r²SCAN gives wurtzite AlN with 16.7% Zn and 16.7% Si on the cation sublattice (zero external stress, random alloy modelled by one Al32Zn8Si8N48 SQS, no domain walls) (remark: not checked against measurements) a piezoelectric modulus e33 of 1.14 C/m², a piezoelectric modulus e31 of -0.50 C/m², a piezoelectric modulus e15 of -0.29 C/m² and a clamped-film piezoelectric coefficient e31,f of -0.80 C/m². rev-vdW-DF2//r²SCAN+rVV10 predicts that CF adsorbed on Si(100)-(2×1), with one Cl on each dimer atom (coverage 0.85 per nm², reacted: its C on 2 Si, inserted into a surface bond, and in the surface 1 Si-Si bond opened) (remark: not checked against measurements; other products may be lower) has a ΔE_ads, reactive, from the gas phase (exothermic < 0) of -3.15 eV.